Computed values

compound, symmetry, case, functional, remark, surface energy σ [J/m^2]
Ni3Fe2Mn5 (110) surface, Cmmm, 6.9 Å film, SevenNet-0 (machine-learned potential), -, 1.74
RhIrMg4Ge2 (11-20) surface, P-6m2, 4.3 Å film, HSE06 hybrid DFT, doubtful: it includes the strain energy of another functional's geometry, 1.25